Computed values

At the PBEsol on HSE06 geometries level, interstitial Mo in wurtzite GaN in P63mc (charge +1, spin 1/2, about C3v symmetry, nucleus: Ga with 4 N at 1.93 to 1.96 Å, 3.85 Å from the atom with the most spin, mean of 3 alike) (remark: the isotropic part lacks core polarization) shows a Fermi contact term for ⁶⁹Ga of 25.6 MHz and an anisotropic part (A∥ − a_iso)/2 of the ⁶⁹Ga hyperfine interaction of 1.15 MHz.
According to r²SCAN on HSE06 geometries, Be on Ga's site next to Ge on Ga's site in β-Ga2O3 in C2/m (charge +1, spin 1/2, on the Ga site with 4 O at a mean 1.84 Å and the Ga site with 4 O at a mean 1.84 Å, about C1 symmetry, nucleus: Ga with 4 O at 1.84 to 1.87 Å, 3.35 Å from the atom with the most spin) (remark: the isotropic part lacks core polarization; in a test radical the isotropic part was over 25% off the all-electron value) has a Fermi contact term for ⁶⁹Ga of -9.02 MHz and an anisotropic part (A∥ − a_iso)/2 of the ⁶⁹Ga hyperfine interaction of 0.37 MHz.